Calculated properties

formula  system  method  remark  ⁷¹Ga NMR quadrupolar coupling parameter C_Q [MHz]
InGaZnO4 in the amorphous phase  Ga atom (bonded to 6 O; to 5 O without the defect; 3.49 Å from the defect) at an O vacancy holding one H (charge -1; as H on metal; the missing O was bonded to 3 In and 1 Zn; nearest metals Zn at 1.5 Å, Zn at 1.7 Å, Zn at 1.8 Å, Zn at 2.4 Å and Zn at 3.2 Å)  LAK on r²SCAN geometries  such values missed their lab check; a learned potential made the glass; metals trap two of the electrons, and in HSE06 such forms are almost never as stable as charge +1; includes a lasting rearrangement of the glass  14.7